At the transition-state theory on optB88-vdW//r²SCAN+rVV10 level, the reaction Ru(EtCp)2 → Ru(EtCp)* + EtCp* (Ru(EtCp)2 = bis(ethylcyclopentadienyl)ruthenium) on W(110), with half a layer of O in threefold hollows (2×1) (1.13 nm² cell, gas at 10 Pa) (remark: r2SCAN+rVV10 missed its lab check on sticking probabilities; the saddle covers only part of the step; with estimated vibrations) shows a log10(k/s⁻¹) from the adsorbed state at 250 °C of 1.1.

According to transition-state theory on rev-vdW-DF2//r²SCAN+rVV10, H2 adsorbed on β-Si3N4(0001) with 6.0 OH and 6.0 NH per nm², carrying the product of O-H* + Mo(MeCp)(CO)2(NO) → O-Mo(CO)2(NO)* + MeCpH (1.50 nm² cell, gas at 10 Pa) (remark: not checked against measurements; the precursor's own reaction is doubtful; the slab has a lower form) has a log10 of the equilibrium fractional coverage of the molecular (non-dissociated) precursor state at 250 °C, ignoring its reactions of -9.4.

According to transition-state theory on optB88-vdW//r²SCAN+rVV10, the reaction O-[C3H9Si]* + NiCp2 → O-Ni(C5H5)* + [C3H9Si]C5H5 (NiCp2 = bis(cyclopentadienyl)nickel) at a full inhibitor layer of (dimethylamino)trimethylsilane (bound by SiMe3(NMe2) + H* → SiC3H9* + C2H7N; 0.7 per nm²) on model SiOCH: methylated a-SiO2, 2.8 Si-CH3 nm⁻², 1.4 OH nm⁻² (1.45 nm² cell, gas at 10 Pa) (remark: not checked against measurements; an unconfirmed saddle; its electronic state is in doubt; one patch of a glass that a learned potential made; the slab may have a lower form; with estimated vibrations) has a log10(k/s⁻¹) from the adsorbed state at 250 °C of -13.7.

According to transition-state theory on HSE06-D3(BJ)//r²SCAN+rVV10, the reaction C6H4N3* + H* → benzotriazole at a full inhibitor layer of benzotriazole (bound by benzotriazole + OH* → C6H4N3* + H2O; 4.2 per nm²) on amorphous HfO2 with 6.7 OH per nm² (1.19 nm² cell) (remark: r2SCAN+rVV10 missed its lab check on layers' densities and losses; one patch of a glass that a learned potential made) has an Arrhenius activation energy E_a,f of the forward step, T = 250 °C of 0.29 eV, a log10 of the forward rate constant in s⁻¹ at 250 °C of 9.6, a log10 of the reverse rate constant in s⁻¹ at 250 °C of 11.8, a −k_B d ln k_des/d(1/T) of the gaseous product at 250 °C of 0.96 eV and a 250 °C desorption rate constant of the gaseous product, as log10(k/s⁻¹) of 8.1.